First-principles data

body-centered cubic vanadium(100) on top of orthorhombic hafnium disilicide (021); r²SCAN+rVV10; work of separation W_sep: 4.07 J m⁻²; smallest cross-interface atomic separation: 2.33 Å; work function of the film minus that of the substrate: -1.07 eV
I4/mmm In(110) on I4/mmm Pt2Si(101), fit 3; r²SCAN+rVV10; work of separation W_sep: 2.19 J m⁻²; smallest cross-interface atomic separation: 2.69 Å; work function of the film minus that of the substrate: -0.853 eV
hexagonal molybdenum diselenide (0001) on top of rhombohedral NaInSe2(11-20); r²SCAN+rVV10; work of separation W_sep: 0.291 J m⁻²; smallest cross-interface atomic separation: 3.40 Å; interface dipole (ID): 0.0816 eV
cubic ScPt3(100) on top of hexagonal lithium peroxide (10-10), coincidence cell 3; r²SCAN+rVV10 (remark: this method failed a lab check: work of separation); work of separation W_sep: 3.49 J m⁻²
fluorite-type PtIn2(110) on top of orthorhombic platinum silicide (101); r²SCAN+rVV10; work of separation W_sep: 2.28 J m⁻²; smallest cross-interface atomic separation: 2.46 Å; work function of the film minus that of the substrate: -0.698 eV
Pnma SrCaGe(001) on I4/mmm Dy2O2Te(102); r²SCAN+rVV10; work of separation W_sep: 0.865 J m⁻²; smallest cross-interface atomic separation: 2.47 Å; interface dipole (ID): 0.195 eV
orthorhombic germanium monosulfide (100) on top of tetragonal barium triselenide (100); r²SCAN+rVV10; work of separation W_sep: 0.352 J m⁻²; smallest cross-interface atomic separation: 2.93 Å; interface dipole (ID): 0.256 eV
Pm-3m SrTl(110) on R3m BaTiO3(11-20); r²SCAN+rVV10 (remark: this method failed a lab check: work of separation); work of separation W_sep: 1.69 J m⁻²
cubic hafnium oxide (110) on top of orthorhombic yttrium orthoaluminate (100); r²SCAN+rVV10; work of separation W_sep: 2.42 J m⁻²; smallest cross-interface atomic separation: 2.09 Å; interface dipole (ID): 0.193 eV
tetragonal tin monoxide (001) on top of tetragonal copper aluminum diselenide (110); r²SCAN+rVV10; work of separation W_sep: 0.429 J m⁻²; smallest cross-interface atomic separation: 2.57 Å; interface dipole (ID): -1.00 eV
I-42d AgAlTe2(101) on Fm-3m HfO2(111); r²SCAN+rVV10; work of separation W_sep: 0.584 J m⁻²; smallest cross-interface atomic separation: 1.70 Å; interface dipole (ID): 0.730 eV
cubic copper niobium selenide (110) on top of cubic lithium sulfide (110); r²SCAN+rVV10; work of separation W_sep: 0.783 J m⁻²; smallest cross-interface atomic separation: 2.19 Å; interface dipole (ID): 0.427 eV